Simulation summary

- Sn-substituted Pca2₁ HfO2, 6.25% of cation sites, (111) film at 0% biaxial strain, one quasi-random Hf30Sn2O64 cell, uniform polarization reversal with oxygen crossing the cation planes, through Pbcm: r2SCAN+rVV10 average anion displacement relative to the cations 0.701 Å, path-averaged Z* per anion -2.05 e
- Li and Ti co-doped wurtzite AlN (8.33% and 16.7% of cation sites, respectively), stress-free, one quasi-random Al36Ti8Li4N48 cell, uniform polarization reversal through the layered hexagonal structure: r2SCAN+rVV10 average anion displacement relative to the cations 1.133 Å, path-averaged Z* per anion -3.03 e
- Ca and Ti co-doped wurtzite GaN (16.7% and 16.7% of cation sites, respectively), (0001) film at 0% biaxial strain, one quasi-random Ga32Ca8Ti8N48 cell, uniform polarization reversal through the layered hexagonal structure: r2SCAN+rVV10 average anion displacement relative to the cations 1.223 Å, path-averaged Z* per anion -3.04 e
- polar orthorhombic (Pca21) Hf0.5Zr0.5O2 with Ba on 3.12% of the cation sites and compensating vacancies on 1.56% of the O sites, (001) film at -2% biaxial strain, one quasi-random Zr16Hf15BaO63 cell, uniform polarization reversal with oxygen crossing the cation planes, through Pbcm: r2SCAN+rVV10 average anion displacement relative to the cations 0.654 Å, path-averaged Z* per anion -1.98 e